When AgMg4(AsO4)3 (I-42d) is calculated with DFT (r2SCAN), the bulk elastic modulus is 126 GPa.
When La2SeF4 (R-3m) is calculated with DFT (r2SCAN), the bulk elastic modulus is 99 GPa.
We ran DFT (r2SCAN) on YAu3F12 (R-3c) and found that its bulk elastic modulus is 49 GPa.
When Cu2SiSeS2 (Imm2) is calculated with DFT (r2SCAN), the bulk elastic modulus is 82 GPa.
We ran DFT (r2SCAN) on La5Ti2O12 (C2/m) and found that its bulk elastic modulus is 136 GPa.
When ordered Hf0.8Ti0.2Zn (P4/mmm) is calculated with DFT (r2SCAN), the bulk elastic modulus is 123 GPa.
When V2CrSi6 (C222) is calculated with DFT (r2SCAN), the bulk elastic modulus is 186 GPa.
When Ni8Ga2Si (C2/m) is calculated with DFT (r2SCAN), the bulk elastic modulus is 207 GPa.
We ran r2SCAN+rVV10 on C10H21Br2N3 (P2_1) and found that its bulk elastic modulus is 11 GPa.
When La3SbSe2 (P-3m1) is calculated with r2SCAN+rVV10, the bulk elastic modulus is 68 GPa.
When TaRhB3 (Cmcm) is calculated with DFT (r2SCAN), the bulk elastic modulus is 316 GPa.
When ThAs2 (Pnma) is calculated with DFT (r2SCAN), the bulk elastic modulus is 95 GPa.
We ran DFT (r2SCAN) on GdHO (F-43m) and found that its bulk elastic modulus is 128 GPa.
We ran DFT (r2SCAN) on VPd3Pt3 (P63/m) and found that its bulk elastic modulus is 233 GPa.
We ran DFT (r2SCAN) on BaAgAu (P-6m2) and found that its bulk elastic modulus is 44 GPa.
When BaIn2Te4 (I422) is calculated with r2SCAN+rVV10, the bulk elastic modulus is 25 GPa.
When Rb2Nb2P2S11 (P2_1/m) is calculated with r2SCAN+rVV10, the bulk elastic modulus is 19 GPa.
We ran DFT (r2SCAN) on BaMg2In2 (I4/mmm) and found that its bulk elastic modulus is 37 GPa.
We ran DFT (r2SCAN) on Sc2ZrZn3 (P4/mmm) and found that its bulk elastic modulus is 92 GPa.
We ran DFT (r2SCAN) on Ca2Ni6P5 (I4/mmm) and found that its bulk elastic modulus is 138 GPa.
We ran DFT (r2SCAN) on WAlB4 (Immm) and found that its bulk elastic modulus is 266 GPa.
When ZnSnVF6 (P-31c) is calculated with r2SCAN+U, the bulk elastic modulus is 74 GPa.
We ran DFT (r2SCAN) on BaPt2S4 (P21/m) and found that its bulk elastic modulus is 56 GPa.
When ordered Mn3Ge0.5Si0.5 (P4/mmm) is calculated with DFT (r2SCAN), the bulk elastic modulus is 88 GPa.
We ran DFT (r2SCAN) on Hf5MnCo4 (P4/mmm) and found that its bulk elastic modulus is 156 GPa.
When SrMgIn2Al (I-4m2) is calculated with DFT (r2SCAN), the bulk elastic modulus is 46 GPa.
When Ca2Cu4AlSi3 (P-4m2) is calculated with DFT (r2SCAN), the bulk elastic modulus is 97 GPa.
When CrGa4 (Im-3m) is calculated with DFT (r2SCAN), the bulk elastic modulus is 101 GPa.
When KCoCrSe3 (P21/m) is calculated with DFT (r2SCAN), the bulk elastic modulus is 30 GPa.
When Ca5Sn3F (I4/mcm) is calculated with DFT (r2SCAN), the bulk elastic modulus is 42 GPa.
We ran r2SCAN+rVV10 on RbAuTe (Pmma) and found that its bulk elastic modulus is 19 GPa.
We ran r2SCAN+rVV10 on RhSe4 (P2_1/c) and found that its bulk elastic modulus is 39 GPa.